Computed values

## Ta6 cluster adsorbed on monolayer WS2, putative global minimum, unreacted with the surface
HSE06+D3(BJ)//r²SCAN+rVV10 results
remark: the same calculation in r2SCAN+rVV10 missed its lab check; a much lower form may have been missed; rests on an intact structure that is metastable against reacting with the surface
energy to split into adsorbed clusters of 4 and 2 atoms: 5.53 eV

## TiO2 in non-crystalline form, one H2 molecule, guest at the saddle point in one glass model's migration bottleneck, inside a ring with 5 Ti and 5 O members, centred 1.64 Å from the nearest atom before gas insertion, tightest contact H to O 1.85 Å
r²SCAN+rVV10 results
remark: a learned potential made the glass; for the intact gas, which may also react with the glass; a lower path may be missing
harmonic wavenumber of the guest with the glass held still (highest mode): 4180 cm-1
harmonic wavenumber of the guest with the glass held still (2nd highest mode): 1050 cm-1
harmonic wavenumber of the guest with the glass held still (3rd highest mode): 940 cm-1
harmonic wavenumber of the guest with the glass held still (4th highest mode): 870 cm-1
harmonic wavenumber of the guest with the glass held still (5th highest mode): 600 cm-1

## α-cobalt, Co diffusion via vacancies, path: a nearest-neighbour hop in the basal plane
DFT-PBEsol results
remark: the same calculation in RPBE missed its lab check
migration volume (positive if pressure raises the barrier): 1.4 Å³
slope of the migration barrier with tensile biaxial strain in the (001) plane: -28 meV/%
slope of the migration barrier with tensile strain under uniaxial stress along [100] (minimum over orientations): -37 meV/%
slope of the migration barrier with tensile strain under uniaxial stress along [100] (maximum over orientations): 50 meV/%

## Si(110) with adsorbed H covering the rest of the surface, band of the bend of SiH bonded to two Cl and Ge (the higher in wavenumber of 2 such; one mode per cell) at the reacting site after the step SiH2Cl2(g) → SiHCl2* + H* (at two bonded surface atoms (bare Ge and bare Ge)), 1.3 nm² surface cell
DFT-PBEsol results
remark: not checked against measurements; the product may have lower forms; rough, from few k-points
infrared intensity (per cell, summed over both in-plane directions): 70 km/mol

## gaseous GeCl2(NMe3), name: dichloro(trimethylamine)germanium
PBE0-D3(BJ)//ωB97X-D3(BJ) results
remark: not checked against measurements
vertical ionization energy: 8.67 eV
adiabatic ionization energy: 8.09 eV
adiabatic electron affinity (the anion is in loosely held pieces): 0.54 eV
anion vertical detachment energy (the anion is in loosely held pieces): 1.83 eV

## clean Cu(100), ordered monolayer of the carboxylic acid C11H5F17O2 (R-COOH → RCOO* + ½ H2, R = 1H,1H,2H,2H-perfluorodecyl), molecules packed at 3.16 per nm², 1 to a cell
optB88-vdW on rev-vdW-DF2 geometries results
remark: not checked against measurements; noisy by about 0.05 eV
work function of the uncoated surface: 4.85 eV

## Ir(CH2CCH2)(CO)3(a) → Ir(CO)3(a) + CH2CCH2(a) on the iridium (211) surface
RPBE//rev-vdW-DF2 results
remark: this method puts whole depositions too far uphill
reaction energy (each species adsorbed separately): -1.39 eV

## CH2NH* dissociation into CH2* and NH* on the Al-terminated θ-CuAl2(001) surface
r²SCAN+rVV10//rev-vdW-DF2 results
remark: not checked against measurements
reaction energy (each species adsorbed separately): -1.11 eV